Calculated properties

| formula | space group | system | lab value | method | remark | E<sub>form</sub> [eV atom⁻¹] |
|---|---|---|---|---|---|---|
| ε-InSe | P-6m2 | - | InSe (rhombohedral, R3m): formation enthalpy -118 kJ/mol, or -0.6115 eV/atom (298 K) | PBE+D3(BJ) | - | -0.5 |
| Sn3SbAs2 | Immm | - | - | PBEsol+D3 | doubtful: it includes the strain energy of another functional's geometry | -0.1 |
| BiSbSeS<sub>2</sub> | - | two-dimensional crystal | - | SevenNet-0 (machine-learned potential) | - | -0.3 |
| ordered Hf<sub>0.5</sub>Ti<sub>0.5</sub>Ge | Amm2 | - | - | LDA | doubtful: it includes the strain energy of another functional's geometry | -0.5 |